Y2Ni2Pt5Al [P4/mbm] by r²SCAN → electronic DOS at the Fermi energy 0.58 per eV per atom
tetragonal SrPd2InSn [#129] by r²SCAN → electronic DOS at the Fermi energy 0.55 per eV per atom